## Al3RuCr in I4mm
r2SCAN meta-GGA results
largest atomic magnetic moment: 3.10 μ_B
magnetization: 0.00 T
spin polarization ratio at the Fermi energy (absolute value): 0.00 %
magnetic energy difference ΔE = E_other − E_FM (lowest-energy other order): -124 meV per magnetic atom

## Fe2Lu3Si2As in Cmcm
r2SCAN meta-GGA results
largest atomic magnetic moment: 2.49 μ_B
magnetization: 0.00 T
spin polarization ratio at the Fermi energy (absolute value): 0.00 %
magnetic energy difference ΔE = E_other − E_FM (lowest-energy other order): -20 meV per magnetic atom

## TiSc2N2 in P21/m
r2SCAN meta-GGA results
largest atomic magnetic moment: 0.32 μ_B
magnetization: 0.00 T
spin polarization ratio at the Fermi energy (absolute value): 0.00 %
magnetic energy difference ΔE = E_other − E_FM (lowest-energy other order): -19.8 meV per magnetic atom

## MoIr2O6 in P42/mnm
r2SCAN meta-GGA results
largest atomic magnetic moment: 0.68 μ_B
magnetization: 0.00 T
spin polarization ratio at the Fermi energy (absolute value): 0.00 %
magnetic energy difference ΔE = E_other − E_FM (lowest-energy other order): -8 meV per magnetic atom